[HSE06 + Boltzmann transport with a constant relaxation time] Bi2Ir2O7 (Fd-3m), r2SCAN structure (remark: the same calculation in r2SCAN missed its lab check on Hall coefficients for a constant mean free path): ordinary weak-field Hall coefficient at 295 K (negative if electron-like) = 3.11 ×10⁻¹⁰ m³/C
[HSE06 + Boltzmann transport with a constant relaxation time] rammelsbergite (NiAs₂) (Pnnm, No. 58), geometry optimized at the r²SCAN level, axis convention c < a < b (remark: the same calculation in r2SCAN missed its lab check on Hall coefficients for a constant mean free path; the mean Hall coefficient's sign depends on the scattering that is assumed): ordinary weak-field Hall coefficient at 295 K (negative if electron-like) (field along a) = 3.45 ×10⁻¹⁰ m³/C, ordinary weak-field Hall coefficient at 295 K (negative if electron-like) (field along b) = 2.02 ×10⁻¹⁰ m³/C, ordinary weak-field Hall coefficient at 295 K (negative if electron-like) (field along c) = -3.87 ×10⁻¹⁰ m³/C, ordinary weak-field Hall coefficient at 295 K (negative if electron-like) (averaged over directions) = 0.533 ×10⁻¹⁰ m³/C
[PBEsol + Boltzmann transport with a constant relaxation time] TiRuP (P-62m), r2SCAN structure (remark: the same calculation in r2SCAN missed its lab check on Hall coefficients for a constant mean free path; a component's sign depends on the scattering that is assumed; so anisotropic that a polycrystal's value can lie far from the mean): ordinary weak-field Hall coefficient at 295 K (negative if electron-like) (field along a) = -0.885 ×10⁻¹⁰ m³/C, ordinary weak-field Hall coefficient at 295 K (negative if electron-like) (field along c) = 13.4 ×10⁻¹⁰ m³/C, ordinary weak-field Hall coefficient at 295 K (negative if electron-like) (averaged over directions) = 3.89 ×10⁻¹⁰ m³/C
[r²SCAN + Boltzmann transport with a constant mean free path] Pt₃Sb₂ (Ibam, No. 72), geometry optimized at the r²SCAN level, axis convention c < a < b (remark: this method missed its lab check; the mean Hall coefficient's sign depends on the scattering that is assumed; the bands' parts of the mean Hall coefficient nearly cancel, so unequal scattering could change even its sign): ordinary weak-field Hall coefficient at 295 K (negative if electron-like) (field along a) = -0.731 ×10⁻¹⁰ m³/C, ordinary weak-field Hall coefficient at 295 K (negative if electron-like) (field along b) = -1.15 ×10⁻¹⁰ m³/C, ordinary weak-field Hall coefficient at 295 K (negative if electron-like) (field along c) = -2.22 ×10⁻¹⁰ m³/C, ordinary weak-field Hall coefficient at 295 K (negative if electron-like) (averaged over directions) = -1.36 ×10⁻¹⁰ m³/C